Relaxed structures from a DFT study of interstitial O near the interface of monoclinic ZrO2(001) on amorphous SiO2

They can include metastable forms and reference structures, such as a clean host or a free molecule. Learned potentials proposed many of the starting structures, and made any amorphous part.

A periodic cell (O179Si39Zr50, charge -2), relaxed in r2SCAN:
268
Lattice="11.5549 0 0 0.1303 11.6515 0 0 0 26.6745" pbc="T T T"
O 0.564 4.127 0.049
O 10.615 1.851 0.094
O 2.912 8.72 0.105
O 8.031 8.909 0.099
O 3.501 11.423 0.059
O 1.195 6.81 0.206
O 6.24 4.209 0.293
O 2.808 2.305 0.487
O 9.761 5.356 0.53
O 0.607 9.399 0.509
O 7.519 0.26 0.626
Zr 5.745 11.492 0.701
O 5.481 7.078 0.786
Zr 3.552 6.832 1.021
Zr 10.094 9.089 0.999
Zr 0.815 2.26 1.244
Zr 7.85 4.528 1.238
Zr 9.209 0.794 1.411
Zr 4.805 3.224 1.401
Zr 0.163 5.64 1.602
Zr 2.456 10.197 1.569
Zr 6.886 8.042 1.682
O 1.233 0.335 1.78
O 8.398 2.71 1.788
O 3.682 4.922 1.758
O 5.944 9.814 1.894
O 10.76 7.433 2.014
O 5.533 1.463 2.362
O 10.224 10.784 2.409
O 7.823 6.219 2.464
O 0.94 3.818 2.556
O 3.341 8.454 2.592
O 10.921 1.762 2.744
O 8.71 8.736 2.732
O 6.367 4.046 2.825
O 1.774 6.337 2.798
O 3.937 11.07 2.771
O 3.584 2.879 3.236
O 10.443 5.185 3.233
O 8.223 0.577 3.304
O 1.28 9.838 3.276
O 5.953 7.655 3.511
Zr 0.239 0.025 3.695
Zr 7.228 2.331 3.727
Zr 2.678 4.665 3.742
Zr 9.605 7.05 3.753
Zr 4.909 9.447 3.79
Zr 4.03 1.078 4.058
Zr 8.761 10.396 4.13
Zr 10.969 3.399 4.177
Zr 6.401 5.744 4.198
Zr 1.824 8.022 4.168
O 1.98 0.792 4.431
O 8.949 3.108 4.476
O 4.396 5.427 4.496
O 6.738 10.121 4.479
O 11.357 7.628 4.582
O 5.931 1.349 5.055
O 1.346 3.695 5.122
O 8.308 6.003 5.128
O 10.656 10.671 5.068
O 3.706 8.348 5.194
O 11.273 1.507 5.353
O 6.687 3.829 5.405
O 2.136 6.161 5.419
O 9.069 8.471 5.403
O 4.447 10.841 5.374
O 3.641 2.1 5.924
O 1.401 9.092 5.933
O 10.594 4.443 5.953
O 8.371 11.372 5.967
O 6.032 6.663 6.074
Zr 1.623 1.763 6.35
Zr 8.568 4.103 6.394
Zr 3.991 6.428 6.441
Zr 10.968 8.713 6.409
Zr 6.358 11.058 6.362
Zr 10.004 0.443 6.755
Zr 5.381 2.788 6.764
Zr 0.803 5.133 6.81
Zr 7.795 7.415 6.842
Zr 3.155 9.762 6.811
O 8.978 2.228 7.051
O 6.803 9.205 7.134
O 2.204 11.576 7.091
O 4.449 4.595 7.191
O 11.466 6.955 7.243
O 6.265 1.072 7.692
O 10.992 10.381 7.695
O 1.685 3.401 7.755
O 8.652 5.71 7.786
O 4.055 8.042 7.811
O 0.119 1.327 7.968
O 7.082 3.669 8.031
O 4.864 10.613 7.984
O 2.503 5.971 8.071
O 9.468 8.26 8.093
O 11.263 4.797 8.546
O 8.948 0.137 8.578
O 4.32 2.465 8.587
O 2.043 9.405 8.552
O 6.712 7.094 8.719
Zr 7.997 1.93 8.951
Zr 5.748 8.899 9.019
Zr 1.102 11.243 8.983
Zr 3.371 4.263 9.055
Zr 10.367 6.586 9.159
Zr 4.77 0.628 9.375
Zr 0.19 2.994 9.422
Zr 9.509 9.943 9.448
Zr 7.177 5.266 9.499
Zr 2.527 7.647 9.52
O 9.707 2.753 9.623
O 2.781 0.232 9.732
O 7.488 9.613 9.766
O 0.568 7.22 9.949
O 5.152 4.902 9.964
O 6.687 0.886 10.313
O 11.374 10.223 10.291
O 2.069 3.221 10.376
O 8.984 5.609 10.435
O 4.498 7.814 10.464
O 0.527 1 10.557
O 7.426 3.358 10.62
O 5.229 10.331 10.585
O 2.879 5.688 10.688
O 9.816 8.049 10.826
O 11.405 4.376 11.068
O 4.401 1.633 11.168
O 2.165 8.919 11.17
O 9.032 11.078 11.178
Zr 2.333 1.194 11.616
Zr 9.391 3.66 11.633
O 6.746 6.164 11.617
Zr 4.761 5.977 11.73
Zr 7.136 10.536 11.694
Zr 0.139 8.409 11.836
Zr 6.252 2.244 11.893
Zr 3.925 9.526 11.979
Zr 10.63 0.12 12.056
O 10.409 2.156 12.092
Zr 1.558 4.676 12.073
Zr 8.531 7.076 12.405
O 7.59 8.808 12.405
O 3.103 11.217 12.413
O 5.097 3.793 12.717
O 1.498 6.969 12.699
O 2.557 2.91 12.896
O 11.161 9.928 12.867
O 6.995 0.642 13.059
O 7.986 2.809 13.071
O 9.371 5.045 13.137
O 4.063 7.763 13.095
O 5.504 10.47 13.196
O 0.791 0.581 13.265
O 3.341 5.448 13.346
O 10.582 7.132 13.281
O 9.455 0.466 13.707
Si 3.99 3.006 13.652
O 0.426 4.788 13.684
Si 2.774 6.934 13.681
O 4.644 1.476 13.794
Si 8.235 1.423 13.908
Si 10.643 5.621 13.979
Si 5.198 11.591 14.331
O 8.142 7.017 14.431
O 1.695 9.8 14.363
Si 0.949 11.288 14.56
O 3.793 3.513 15.139
O 2.404 7.406 15.198
O 4.056 10.843 15.194
O 11.135 11.011 15.398
O 7.989 1.806 15.49
O 6.101 0.183 15.555
O 10.466 5.378 15.586
Si 1.673 8.788 15.644
O 9.136 9.15 15.643
O 1.732 0.375 15.718
Si 8.339 7.733 15.834
O 0.129 8.567 16.061
Si 10.542 9.735 16.163
Si 6.737 1.377 16.419
Si 3.014 11.1 16.374
O 6.89 7.975 16.51
Si 4.414 3.553 16.604
O 5.768 2.664 16.673
O 2.445 9.627 16.822
O 4.636 5.122 16.91
O 9.116 6.919 17.05
Si 10.323 5.849 17.114
O 3.505 0.263 17.627
O 3.282 2.952 17.591
O 0.157 6.513 17.617
O 4.638 7.712 17.696
O 10.33 10.169 17.703
O 7.096 0.773 17.884
Si 6.129 8.361 17.855
Si 4.191 6.186 18.039
O 6.26 9.955 18.014
O 10.071 4.689 18.275
O 2.621 6.111 18.333
Si 3.014 1.597 18.411
O 1.445 1.46 18.75
Si 6.983 11.137 18.847
Si 1.145 6.416 18.874
Si 10.052 10.615 19.206
O 6.7 7.733 19.258
O 5.005 5.711 19.356
O 10.677 0.358 19.527
O 8.444 10.731 19.454
O 3.937 1.708 19.725
Si 10.771 4.374 19.73
O 1.161 7.799 19.691
O 0.597 5.224 19.827
Si 0.302 1.393 19.893
O 11.134 2.827 19.978
O 5.925 11.432 20.041
Si 6.188 6.477 20.131
O 10.72 9.504 20.191
O 7.426 5.485 20.38
O 1.755 10.19 20.536
Si 0.645 8.993 20.616
Si 4.763 0.791 20.757
O 9.828 4.795 20.985
O 1.071 0.964 21.281
O 3.601 0.013 21.621
O 5.753 1.769 21.57
Si 8.364 5.003 21.603
O 5.54 6.884 21.574
Si 2.134 11.321 21.654
O 5.253 4.271 22.074
O 7.754 3.586 22.175
O 0.567 8.516 22.165
Si 6.239 3.034 22.424
Si 5.092 5.774 22.669
O 8.357 6.178 22.748
O 1.696 10.689 23.102
O 3.599 5.91 23.209
Si 0.75 9.401 23.504
O 6.085 2.511 23.954
O 6.072 5.906 23.951
O 10.867 9.883 24.035
Si 7.487 6.65 24.056
O 7.245 8.228 24.295
O 10.24 0.697 24.387
O 1.734 4.726 24.412
O 11.367 2.997 24.471
O 3.566 1.464 24.636
Si 3.244 5.222 24.647
O 8.377 10.501 24.552
O 1.367 8.48 24.671
O 10.812 5.524 24.808
Si 9.905 10.862 24.869
Si 4.837 2.464 24.965
O 4.175 3.931 24.989
Si 0.355 4.385 25.119
Si 11.216 1.614 25.256
Si 7.376 9.484 25.345
O 8.251 6.072 25.367
O 1.157 1.046 25.682
O 3.471 6.252 25.812
Si 9.801 6.261 25.834
O 6.037 10.264 25.761
Si 2.785 1.098 26.019
O 10.242 7.775 26.052
Si 1.411 8.299 26.272
O 5.279 1.865 26.416
O 10.066 10.861 26.482

A periodic cell (O179Si39Zr50, charge -1, net moment 1 μB), relaxed in r2SCAN:
268
Lattice="11.5549 0 0 0.1303 11.6515 0 0 0 26.6745" pbc="T T T"
O 10.612 1.851 0.106
O 0.562 4.123 0.057
O 2.912 8.71 0.098
O 8.03 8.906 0.104
O 3.495 11.417 0.059
O 1.191 6.806 0.201
O 6.24 4.196 0.3
O 2.811 2.297 0.496
O 9.759 5.355 0.54
O 0.609 9.392 0.501
O 7.519 0.255 0.648
Zr 5.743 11.486 0.696
O 5.485 7.054 0.807
Zr 3.551 6.822 1.015
Zr 10.096 9.085 0.992
Zr 0.817 2.259 1.248
Zr 7.849 4.524 1.242
Zr 9.212 0.793 1.416
Zr 4.802 3.216 1.398
Zr 0.163 5.638 1.603
Zr 2.455 10.19 1.558
Zr 6.89 8.035 1.682
O 1.224 0.326 1.781
O 8.4 2.712 1.81
O 3.673 4.909 1.757
O 5.938 9.8 1.892
O 10.758 7.426 2.021
O 5.539 1.464 2.377
O 10.224 10.784 2.412
O 7.832 6.21 2.48
O 0.941 3.817 2.563
O 3.342 8.45 2.588
O 8.71 8.734 2.732
O 10.926 1.766 2.761
O 6.368 4.046 2.834
O 1.776 6.334 2.801
O 3.937 11.067 2.768
O 3.588 2.874 3.248
O 8.235 0.581 3.326
O 10.456 5.181 3.269
O 1.28 9.829 3.276
O 5.971 7.655 3.529
Zr 0.237 0.016 3.688
Zr 7.231 2.331 3.734
Zr 2.679 4.656 3.737
Zr 9.598 7.042 3.752
Zr 4.91 9.438 3.781
Zr 4.039 1.069 4.053
Zr 8.754 10.388 4.12
Zr 10.971 3.391 4.193
Zr 6.406 5.734 4.201
Zr 1.821 8.017 4.154
O 1.982 0.793 4.424
O 8.956 3.106 4.51
O 4.392 5.442 4.489
O 6.732 10.134 4.475
O 11.355 7.621 4.585
O 5.941 1.335 5.075
O 1.345 3.686 5.128
O 10.651 10.653 5.062
O 8.315 5.986 5.155
O 3.702 8.334 5.189
O 11.272 1.485 5.362
O 6.686 3.817 5.412
O 2.123 6.148 5.433
O 9.059 8.46 5.399
O 4.439 10.828 5.373
O 3.649 2.075 5.934
O 1.398 9.078 5.933
O 8.372 11.334 5.991
O 10.611 4.384 6.05
O 6.033 6.641 6.092
Zr 1.634 1.755 6.327
Zr 8.564 4.07 6.425
Zr 3.991 6.42 6.43
Zr 10.962 8.715 6.385
Zr 6.354 11.055 6.361
Zr 9.993 0.426 6.741
Zr 5.399 2.772 6.773
Zr 0.815 5.146 6.825
Zr 7.788 7.408 6.835
Zr 3.154 9.75 6.79
O 8.943 2.176 7.072
O 6.774 9.187 7.119
O 2.184 11.559 7.08
O 4.428 4.575 7.166
O 11.438 6.946 7.256
O 6.279 1.056 7.732
O 1.686 3.393 7.746
O 10.994 10.372 7.676
O 8.673 5.704 7.827
O 4.049 8.042 7.809
O 0.113 1.323 7.981
O 7.077 3.663 8.033
O 4.843 10.614 7.981
O 2.51 5.985 8.075
O 9.452 8.265 8.079
O 2.033 9.396 8.547
O 8.974 0.111 8.617
O 4.321 2.463 8.591
O 11.423 4.878 8.721
O 6.729 7.105 8.732
Zr 8.035 1.878 9.027
Zr 3.378 4.269 9.037
Zr 5.723 8.892 9.007
Zr 1.098 11.223 8.95
Zr 10.351 6.61 9.144
Zr 4.758 0.621 9.362
Zr 0.236 2.962 9.371
O 9.692 3.103 9.418
Zr 9.476 9.904 9.438
Zr 7.164 5.253 9.473
Zr 2.523 7.645 9.521
O 2.735 0.258 9.73
O 7.455 9.644 9.741
O 5.131 4.977 9.905
O 0.55 7.239 9.984
O 6.651 0.838 10.343
O 11.367 10.245 10.254
O 2.084 3.232 10.361
O 9.014 5.548 10.501
O 4.467 7.811 10.463
O 0.465 1.067 10.581
O 7.322 3.4 10.596
O 5.188 10.318 10.58
O 2.851 5.671 10.698
O 9.791 8.029 10.804
O 9.298 1.681 10.883
O 4.379 1.645 11.15
O 2.15 8.961 11.17
O 11.354 3.835 11.321
O 9.048 10.845 11.288
Zr 2.334 1.208 11.604
Zr 9.288 3.708 11.565
O 6.745 6.138 11.606
Zr 4.756 5.977 11.715
Zr 7.118 10.52 11.694
Zr 0.126 8.416 11.817
Zr 10.628 0.132 11.906
Zr 6.237 2.208 11.883
Zr 3.903 9.54 11.985
Zr 1.58 4.633 12.09
Zr 8.489 7.071 12.418
O 7.471 8.741 12.383
O 3.119 11.253 12.423
O 5.074 3.853 12.621
O 1.482 6.985 12.651
O 11.104 10.002 12.777
O 2.575 2.909 12.916
O 7.235 0.648 13.024
O 7.837 3 13.079
O 9.438 4.99 13.135
O 4.04 7.764 13.095
O 0.756 0.602 13.17
O 5.524 10.566 13.19
O 3.296 5.444 13.342
O 10.566 7.148 13.268
O 9.792 1.3 13.394
Si 4.033 3.073 13.62
O 4.787 1.567 13.719
O 0.471 4.853 13.693
Si 2.736 6.942 13.661
Si 8.308 1.631 13.839
Si 10.663 5.644 13.986
Si 5.052 0.013 14.325
O 1.605 9.82 14.3
O 8.144 6.985 14.434
Si 0.828 11.299 14.471
O 3.87 3.53 15.122
O 3.948 11.025 15.117
O 2.327 7.432 15.161
O 10.931 11.04 15.183
O 6.092 0.221 15.538
O 8.08 1.758 15.452
O 10.491 5.417 15.59
Si 1.616 8.825 15.6
O 9.059 9.156 15.639
O 1.541 0.357 15.699
Si 8.308 7.714 15.843
O 11.628 8.658 16.041
Si 10.459 9.801 16.102
Si 2.908 11.169 16.323
Si 6.796 1.389 16.386
O 6.853 7.927 16.505
O 5.868 2.711 16.626
Si 4.499 3.587 16.59
O 2.437 9.656 16.742
O 4.697 5.16 16.891
Si 10.336 5.88 17.125
O 9.11 6.928 17.051
O 3.416 0.311 17.57
O 3.368 2.985 17.573
O 0.151 6.582 17.628
O 10.309 10.337 17.611
O 4.619 7.741 17.709
O 7.144 0.775 17.844
Si 6.123 8.365 17.858
Si 4.198 6.2 18.027
O 6.313 9.958 17.98
O 10.094 4.71 18.27
O 2.62 6.09 18.271
Si 3.023 1.649 18.398
O 1.454 1.583 18.75
Si 7.022 11.145 18.823
Si 1.169 6.434 18.863
Si 10.086 10.663 19.159
O 6.689 7.744 19.263
O 4.992 5.726 19.355
O 8.482 10.754 19.441
O 10.723 0.386 19.529
O 3.965 1.7 19.696
Si 10.78 4.404 19.738
O 1.248 7.806 19.694
O 0.612 5.246 19.815
Si 0.326 1.444 19.904
O 11.124 2.857 20.015
O 5.952 11.441 20.002
Si 6.178 6.484 20.136
O 10.777 9.496 20.058
O 7.417 5.493 20.38
O 1.781 10.22 20.515
Si 0.682 9.014 20.576
Si 4.793 0.793 20.736
O 9.829 4.843 20.978
O 1.114 0.993 21.273
O 5.782 1.773 21.546
O 3.634 0.02 21.607
Si 8.363 5.019 21.602
O 5.53 6.884 21.58
Si 2.164 11.339 21.644
O 5.258 4.267 22.07
O 0.55 8.56 22.13
O 7.764 3.597 22.174
Si 6.251 3.034 22.416
Si 5.091 5.767 22.67
O 8.352 6.189 22.752
O 1.715 10.7 23.087
O 3.597 5.895 23.211
Si 0.757 9.417 23.486
O 6.083 2.5 23.944
O 6.069 5.898 23.954
O 10.88 9.899 24.034
Si 7.481 6.646 24.062
O 7.236 8.223 24.305
O 10.229 0.704 24.397
O 1.736 4.715 24.422
O 11.36 2.999 24.479
O 3.564 1.457 24.638
Si 3.247 5.209 24.649
O 8.381 10.493 24.554
O 1.365 8.483 24.653
O 10.813 5.523 24.816
Si 9.907 10.863 24.871
Si 4.84 2.454 24.96
O 4.179 3.921 24.999
Si 0.354 4.384 25.125
Si 11.209 1.617 25.264
Si 7.378 9.48 25.346
O 8.247 6.067 25.374
O 1.153 1.051 25.692
O 3.475 6.243 25.812
Si 9.797 6.256 25.839
O 6.041 10.266 25.766
Si 2.782 1.094 26.019
O 10.238 7.772 26.056
Si 1.41 8.293 26.255
O 5.281 1.852 26.415
O 10.064 10.859 26.486

A periodic cell (O179Si39Zr50, charge -1, net moment 1 μB), relaxed in r2SCAN:
268
Lattice="11.5549 0 0 0.1303 11.6515 0 0 0 26.6745" pbc="T T T"
O 0.561 4.124 0.046
O 10.609 1.852 0.092
O 2.913 8.717 0.101
O 8.031 8.912 0.098
O 3.496 11.421 0.06
O 1.198 6.808 0.211
O 6.23 4.203 0.294
O 2.807 2.302 0.49
O 9.76 5.354 0.535
O 0.608 9.395 0.505
O 7.517 0.268 0.617
Zr 5.746 11.491 0.681
O 5.487 7.075 0.779
Zr 3.558 6.83 1.007
Zr 10.094 9.088 0.99
Zr 0.811 2.26 1.237
Zr 7.843 4.53 1.231
Zr 9.207 0.796 1.402
Zr 4.794 3.22 1.393
Zr 0.16 5.638 1.596
Zr 2.452 10.194 1.561
Zr 6.886 8.046 1.673
O 1.227 0.332 1.781
O 8.395 2.715 1.796
O 3.677 4.924 1.763
O 5.939 9.816 1.894
O 10.761 7.433 2.02
O 5.528 1.466 2.364
O 10.22 10.787 2.409
O 7.82 6.221 2.462
O 0.935 3.819 2.554
O 3.336 8.452 2.589
O 10.919 1.764 2.747
O 8.708 8.738 2.731
O 6.364 4.05 2.828
O 1.764 6.334 2.81
O 3.927 11.067 2.776
O 3.574 2.877 3.235
O 10.435 5.18 3.237
O 8.212 0.574 3.295
O 1.272 9.833 3.276
O 5.947 7.654 3.507
Zr 0.235 0.022 3.686
Zr 7.224 2.331 3.717
Zr 2.674 4.663 3.736
Zr 9.601 7.048 3.743
Zr 4.905 9.445 3.78
Zr 4.028 1.076 4.045
Zr 8.758 10.4 4.116
Zr 10.965 3.399 4.17
Zr 6.395 5.746 4.186
Zr 1.817 8.02 4.157
O 1.976 0.792 4.432
O 8.948 3.092 4.497
O 4.389 5.427 4.502
O 6.736 10.117 4.483
O 11.351 7.622 4.592
O 5.925 1.348 5.054
O 1.335 3.691 5.121
O 8.3 6.002 5.127
O 10.649 10.665 5.068
O 3.698 8.342 5.191
O 11.268 1.501 5.357
O 6.684 3.828 5.41
O 2.126 6.154 5.432
O 9.062 8.471 5.402
O 4.443 10.834 5.376
O 3.637 2.102 5.922
O 1.396 9.091 5.936
O 10.593 4.45 5.963
O 8.366 11.399 5.955
O 6.026 6.672 6.074
Zr 1.623 1.762 6.334
Zr 6.355 11.063 6.349
Zr 8.565 4.107 6.386
Zr 3.986 6.428 6.434
Zr 10.964 8.715 6.396
Zr 9.998 0.441 6.743
Zr 5.376 2.788 6.752
Zr 0.796 5.134 6.807
Zr 7.785 7.423 6.824
Zr 3.152 9.757 6.796
O 9.016 2.25 7.1
O 6.804 9.216 7.142
O 2.199 11.57 7.09
O 4.448 4.597 7.193
O 11.46 6.957 7.263
O 6.264 1.078 7.694
O 1.681 3.409 7.745
O 10.988 10.388 7.693
O 8.649 5.725 7.785
O 4.051 8.047 7.813
O 0.124 1.321 7.974
O 7.092 3.672 8.036
O 4.856 10.619 7.984
O 2.499 5.976 8.082
O 9.461 8.274 8.09
O 8.921 0.121 8.567
O 4.316 2.466 8.582
O 11.254 4.792 8.587
O 2.034 9.4 8.555
O 6.712 7.103 8.721
Zr 7.997 1.925 8.952
Zr 3.372 4.266 9.046
Zr 5.74 8.905 9.011
Zr 1.109 11.239 8.961
Zr 10.353 6.603 9.14
Zr 4.765 0.63 9.356
Zr 0.197 2.981 9.395
Zr 9.493 9.947 9.431
Zr 7.168 5.276 9.478
Zr 2.527 7.643 9.517
O 2.763 0.252 9.729
O 9.72 2.646 9.74
O 7.488 9.609 9.783
O 5.154 4.919 9.955
O 0.564 7.186 9.977
O 6.678 0.881 10.316
O 11.369 10.232 10.285
O 2.066 3.22 10.362
O 9.004 5.551 10.426
O 4.486 7.817 10.463
O 0.5 1.021 10.582
O 7.407 3.364 10.62
O 5.223 10.33 10.582
O 2.881 5.675 10.699
O 9.81 8.028 10.821
O 11.376 4.185 11.147
O 4.396 1.647 11.152
O 2.155 8.921 11.178
O 9.041 11.093 11.19
Zr 2.341 1.2 11.615
Zr 9.327 3.713 11.618
O 6.76 6.182 11.614
Zr 4.768 5.973 11.729
Zr 7.135 10.545 11.688
Zr 0.141 8.369 11.83
Zr 6.231 2.225 11.888
Zr 10.697 0.042 11.978
Zr 3.922 9.521 11.977
Zr 1.572 4.658 12.082
O 10.404 2.129 12.274
Zr 8.517 7.1 12.437
O 7.607 8.836 12.439
O 3.125 11.227 12.399
O 5.104 3.821 12.69
O 1.503 6.952 12.689
O 11.118 9.91 12.842
O 2.574 2.913 12.897
O 7.088 0.648 13.047
O 7.964 2.874 13.066
O 9.388 5.049 13.132
O 4.062 7.755 13.095
O 0.805 0.542 13.243
O 5.515 10.51 13.187
O 10.589 7.135 13.291
O 3.337 5.436 13.352
Si 4.011 3.039 13.646
O 9.6 0.713 13.661
O 4.715 1.517 13.748
O 0.438 4.8 13.685
Si 2.773 6.925 13.685
Si 8.248 1.502 13.902
Si 10.654 5.624 13.992
Si 5.19 11.619 14.325
O 8.146 7.007 14.444
O 1.667 9.793 14.357
Si 0.919 11.279 14.562
O 3.809 3.5 15.142
O 2.39 7.404 15.193
O 4.006 10.921 15.155
O 11.067 10.995 15.332
O 6.095 0.196 15.545
O 8 1.799 15.488
O 10.465 5.37 15.59
Si 1.671 8.789 15.648
O 1.661 0.36 15.747
O 9.126 9.135 15.657
Si 8.336 7.717 15.859
O 0.131 8.585 16.087
Si 10.528 9.737 16.17
Si 6.739 1.378 16.423
Si 2.99 11.122 16.374
O 6.885 7.949 16.521
Si 4.428 3.561 16.612
O 5.787 2.676 16.668
O 2.472 9.627 16.803
O 4.643 5.134 16.898
Si 10.334 5.836 17.127
O 9.125 6.905 17.061
O 3.498 0.282 17.613
O 3.3 2.962 17.598
O 0.174 6.501 17.609
O 4.637 7.717 17.708
O 10.33 10.216 17.692
O 7.104 0.768 17.877
Si 6.131 8.357 17.867
Si 4.2 6.186 18.044
O 6.281 9.952 18.002
O 10.083 4.68 18.285
O 2.632 6.102 18.336
Si 3.02 1.609 18.422
O 1.452 1.476 18.759
Si 6.993 11.133 18.849
Si 1.156 6.413 18.876
Si 10.061 10.629 19.21
O 5.026 5.701 19.348
O 6.705 7.736 19.269
O 10.688 0.367 19.54
O 8.454 10.738 19.457
O 3.95 1.704 19.728
Si 10.782 4.375 19.747
O 1.172 7.805 19.678
O 0.604 5.231 19.835
Si 0.314 1.4 19.91
O 11.146 2.831 20.001
O 5.928 11.424 20.033
Si 6.198 6.472 20.137
O 10.731 9.502 20.17
O 7.439 5.485 20.387
O 1.763 10.192 20.535
Si 0.654 8.994 20.608
Si 4.774 0.784 20.761
O 9.837 4.801 20.997
O 1.087 0.964 21.291
O 3.613 0.006 21.625
O 5.769 1.758 21.57
Si 8.371 5 21.613
O 5.539 6.875 21.575
Si 2.146 11.316 21.659
O 5.259 4.261 22.071
O 7.762 3.581 22.18
O 0.567 8.516 22.157
Si 6.247 3.027 22.424
Si 5.093 5.763 22.666
O 8.36 6.17 22.762
O 1.705 10.681 23.104
O 3.598 5.897 23.203
Si 0.753 9.394 23.499
O 6.085 2.506 23.955
O 6.067 5.896 23.953
O 10.872 9.878 24.037
Si 7.481 6.64 24.063
O 7.242 8.219 24.299
O 10.239 0.693 24.385
O 1.729 4.725 24.411
O 11.362 2.996 24.468
O 8.379 10.495 24.548
O 3.562 1.457 24.634
Si 3.241 5.214 24.64
O 1.364 8.467 24.666
O 10.805 5.521 24.809
Si 9.907 10.857 24.865
Si 4.834 2.458 24.959
O 4.168 3.923 24.994
Si 0.35 4.383 25.115
Si 11.211 1.614 25.252
Si 7.378 9.479 25.338
O 8.241 6.066 25.382
O 1.153 1.05 25.69
O 3.47 6.246 25.806
Si 9.795 6.255 25.836
O 6.038 10.26 25.757
Si 2.782 1.096 26.017
O 10.239 7.769 26.058
Si 1.411 8.293 26.266
O 5.273 1.857 26.413
O 10.064 10.86 26.481
